Calculated properties

DFT (LDA) predicts that CsHSe in R3m (remark: doubtful: it relaxed to a cell whose proportions differ from the given one's by over 8%) has a volume of 29 Å³ per atom. hybrid DFT (HSE06) predicts that a Ge dopant on a Bi site (site 1 of 2) in BiAs2S4 in P1 (1 of 4 replaced) (remark: doubtful) has a theoretical widest gap near the Fermi level of 0.714 eV.